DFT results

r2SCAN meta-GGA gives K1 Mn1 S2 (space group Pnma) a formation energy of -1.20 eV/atom.